Calculated properties

| crystal | space group | system | method | remark | total magnetic moment per cell [μ_B] |
|---|---|---|---|---|---|
| MoW4O12 | I4/mmm | point defect O_i^{0}, 34-atom cell | DFT (LDA) | doubtful | 2.847 |